First-principles data

| Crystal | Symmetry | Case | Functional | Remark | Result | measured |
|---|---|---|---|---|---|---|
| N1 Ti1 V2 | P4/nmm | in the unit cell of ZrV2N | HSE | - | DOS near EF (about ±0.2 eV) 0.625 states/eV per atom | - |
| tetragonal YC2 | I4/mmm | - | HISS | - | DOS near EF (about ±0.2 eV) 0.210 states/eV per atom; ⟨vF⟩ 10.88 10⁵ m/s | - |
| Al1 Ni1 | C2/m | - | HSE | - | DOS near EF (about ±0.2 eV) 0.267 states/eV per atom | - |
| Ag2 Cu1 In2 | I4mm | - | vdW-DF3-opt1 | - | DOS near EF (about ±0.2 eV) 0.292 states/eV per atom | - |
| Cu3 Sb1 Te4 | C2/m | - | r2SCAN-L | - | DOS near EF (about ±0.2 eV) 0.414 states/eV per atom | - |
| rhombohedral elemental bismuth | - | (10-10) biaxial strain, ε = +1% | r2SCAN+D3(BJ) | - | DOS near EF (about ±0.2 eV) 0.076 states/eV per atom | - |
| Al1 C2 Ge1 Mo4 | P-6m2 | under biaxial strain of +2.4% in the (10-10) plane, other dimensions fixed | optB88-vdW | - | DOS near EF (about ±0.2 eV) 0.619 states/eV per atom | - |
| Mo1 Nb2 V3 | R-3m | in the unit cell of Nb2Cr3Mo | GGA-PBEsol | - | DOS near EF (about ±0.2 eV) 0.758 states/eV per atom | - |
| Ag2 Se2 Tl1 | I4/mmm | - | DFT-LDA | - | DOS near EF (about ±0.2 eV) 0.695 states/eV per atom | - |
| CoBiO3 | Pm-3m | - | LDA (VWN) | - | DOS near EF (about ±0.2 eV) 0.788 states/eV per atom; spin polarisation in the vicinity of the Fermi level -75.27 %; maximum spin magnetic moment on a single atom 1.113 μB | CoBiO3 (tetragonal, P4mm): ordered moment = 2.93 μB (for Co, 300 K) |
| CSe2 | P-3m1 | - | mBEEF | - | DOS near EF (about ±0.2 eV) 0.601 states/eV per atom; ⟨vF⟩ 6.027 10⁵ m/s | - |
| Ir1 Ti5 | C2/m | - | HSE12+SOC | - | DOS near EF (about ±0.2 eV) 0.819 states/eV per atom | - |
| fcc Sb | Fm-3m | - | GGA-PBEsol | - | DOS near EF (about ±0.2 eV) 0.691 states/eV per atom; ⟨vF⟩ 14.06 10⁵ m/s | - |
| CoVO4 | Cmmm | -2% biaxial strain in the (100) plane | MS2 | - | DOS near EF (about ±0.2 eV) 0.285 states/eV per atom | - |
| La3Mg4Lu | P4/mmm | - | r²SCAN | - | DOS near EF (about ±0.2 eV) 1.057 states/eV per atom | - |
| Se4 Ti1 W1 | P2/m | - | DFT-LDA | - | DOS near EF (about ±0.2 eV) 0.584 states/eV per atom | - |
| Al1 As1 In4 N4 | I-4m2 | - | GGA-PBEsol | - | DOS near EF (about ±0.2 eV) 0.161 states/eV per atom | - |
| Ba2RuCdO6 | Fm-3m | - | r²SCAN | - | DOS near EF (about ±0.2 eV) 0.536 states/eV per atom; spin polarisation in the vicinity of the Fermi level 100 %; maximum spin magnetic moment on a single atom 1.203 μB | - |
| Co5 Rh1 | C2/m | - | GGA-PBEsol | - | DOS near EF (about ±0.2 eV) 1.293 states/eV per atom; spin polarisation in the vicinity of the Fermi level -48.07 %; maximum spin magnetic moment on a single atom 1.719 μB | - |
| Ce2 Cu1 O4 | I4/mmm | - | GGA-PBEsol | - | DOS near EF (about ±0.2 eV) 1.340 states/eV per atom; spin polarisation in the vicinity of the Fermi level 80.89 %; VRH shear modulus G 66.21 GPa; Young's modulus (Voigt–Reuss–Hill average) 174.4 GPa; c11 281.1 GPa; c12 153.9 GPa | - |
| Rh6NiPt | Cmmm | - | DFT-LDA | - | DOS near EF (about ±0.2 eV) 1.573 states/eV per atom; maximum spin magnetic moment on a single atom 0.000 μB | - |
| Ti6C | P-31m | on the lattice of Hf6C | GGA-PBEsol | - | DOS near EF (about ±0.2 eV) 1.226 states/eV per atom | - |
| Cr3Os | Pm-3n | - | GGA-PBEsol | doubtful: the average over energy may be far from the value at the Fermi level itself, and can even change the other way | DOS near EF (about ±0.2 eV) 1.331 states/eV per atom | - |
| Cu2 In3 Si2 | C2/m | - | HSE | doubtful: it relaxed to a cell whose proportions differ from the given one's by over 8% | DOS near EF (about ±0.2 eV) 0.326 states/eV per atom | - |
| fcc platinum | - | uniaxial strain ∥ [001]: -3.6% | GGA-PBEsol | - | DOS near EF (about ±0.2 eV) 1.785 states/eV per atom; ⟨vF⟩ 4.230 10⁵ m/s; energy relative to the unstrained structure 7.370 meV atom⁻¹; σ (uniaxial, tension positive) -4.243 GPa | - |
| UAl2 (uranium dialuminide) | Fd-3m | uniaxial strain ∥ [001]: +3% | HSE | - | DOS near EF (about ±0.2 eV) 0.325 states/eV per atom; spin polarisation in the vicinity of the Fermi level -18.20 %; maximum spin magnetic moment on a single atom 2.538 μB | - |
| Ba2 Bi1 Fe1 O6 | Fm-3m | - | LAK | not the ground state | DOS near EF (about ±0.2 eV) 0.177 states/eV per atom; spin polarisation in the vicinity of the Fermi level 31.04 %; maximum spin magnetic moment on a single atom 3.224 μB | - |
| 1T-niobium(IV) selenide | P-3m1 | uniaxial strain ∥ [11-20]: -2.4% | optB88-vdW | - | DOS near EF (about ±0.2 eV) 0.599 states/eV per atom; ⟨vF⟩ 4.553 10⁵ m/s; energy relative to the unstrained structure 4.528 meV atom⁻¹; σ (uniaxial, tension positive) -2.907 GPa | - |
| Hf2Ti2In | Pmmm | -2% biaxial strain in the (001) plane | r²SCAN | - | DOS near EF (about ±0.2 eV) 1.179 states/eV per atom; average in-plane stress (tensile positive) -3.310 GPa | - |
| Mg1 N1 Ni1 | P4/mmm | - | WC | doubtful: the average over energy may be far from the value at the Fermi level itself, and can even change the other way | DOS near EF (about ±0.2 eV) 0.650 states/eV per atom | - |
| LaMn2 | Fd-3m | on the lattice of LaAl2 | GGA-PBEsol | - | DOS near EF (about ±0.2 eV) 1.640 states/eV per atom; spin polarisation in the vicinity of the Fermi level -77.76 %; VRH shear modulus G 11.97 GPa; Young's modulus (Voigt–Reuss–Hill average) 31.32 GPa; c11 42.62 GPa; c12 19.69 GPa | - |
| Al4 Cu5 Pt1 | P3m1 | - | GGA-PBEsol | doubtful | DOS near EF (about ±0.2 eV) 0.376 states/eV per atom | - |